The point defect B_As in ordered In₀.₇₅Al₀.₂₅As (P4̄3m) (alloy with ordered site occupancies) was studied in r2SCAN+rVV10 with HSE06 band edges (remark: spin-orbit coupling matters here, and is left out), where its transition level above valence band (-1/-2) equals 0.48 eV and its transition level below conduction band (-1/-2) equals 0.55 eV.

The point defect Asᵢ in B-tantalum(V) oxide was studied in r2SCAN with HSE06 band edges (remark: a lower state may be missing; an unsure finite-size correction; the host's gap is unsure), where its transition level above valence band (+5/+3) equals 2.67 eV and its transition level below conduction band (+5/+3) equals 2.07 eV.

Within DD-RSH-CAM, the point defect Sc_Si in alpha-trisilicon tetranitride (P31c) (Wyckoff position 6c, coordinated by 4 N at an average distance of 1.74 Å) (remark: less sure for a partly filled d or f shell; this method missed its lab check) is found to have a transition level above valence band (+1/-1) of 1.49 eV and a transition level below conduction band (+1/-1) of 5.76 eV.

Within DD-r2SCAN, the point defect Nᵢ in monoclinic hafnium dioxide (P2₁/c) (global-minimum configuration found for each charge state) (remark: not checked against measurements) is found to have a transition level above valence band (+2/+1) of 2.46 eV, a pressure coefficient of the transition level's height above the valence band (+2/+1) of -11 meV/GPa and a pressure coefficient of the transition level's depth below the conduction band (+2/+1) of 19 meV/GPa.

Within HSE06 hybrid DFT, Cl on Si's site in FeSi-type RuSi (P213) (remark: an unsure finite-size correction; a level near a band edge may be too shallow; spin-orbit coupling matters here, and is left out; a less sure level; this method missed its lab check) is found to have a transition level above valence band (+1/0) of 0.47 eV and a transition level below conduction band (+1/0) of 0.28 eV.

Hf-substitutional Cr in freestanding ML 1T-HfS₂ was studied in r2SCAN+rVV10 (remark: a shallow level, mostly set by the cell's size; depends on the cell's size; one charge is never the lowest in HSE06 (negative U); such values missed their lab check), where its transition level above valence band (0/-1) equals 0.22 eV, its transition level below conduction band (0/-1) equals 1.40 eV and its transition level relative to the vacuum level (0/-1) equals -6.49 eV.

Sn-substitutional Se in freestanding ML 1T-SnSe₂ was studied in r2SCAN+rVV10 (remark: the carrier is lower when delocalised; one charge is never the lowest in HSE06 (negative U); an unsure charge correction; such values missed their lab check), where its transition level above valence band (+2/+1) equals 0.05 eV, its transition level below conduction band (+2/+1) equals 1.06 eV and its transition level relative to the vacuum level (+2/+1) equals -6.29 eV.

N on O's site in α-Al2O3 (R-3c) was studied in G0W0 from r2SCAN + r2SCAN relaxation energies (remark: an unsure finite-size correction; the host's gap may be too narrow; not converged with the cell's size; not checked against measurements), where its transition level above valence band (+5/+4) equals 1.61 eV.